Computed values

## CuNiSe2 [P3m1], +1% biaxial strain in the (0001) plane
PET-OMat-S (machine-learned potential) results
strain energy per atom: 1.703 meV/atom
⟨σ∥⟩ (tension positive): 1.435 GPa

## Ti2Se3S, nanosheet, +3% equibiaxial in-plane strain
PBE+rVV10L results
strain energy per atom: 18.54 meV/atom
avg. in-plane σ2D (tension > 0): 2.753 N/m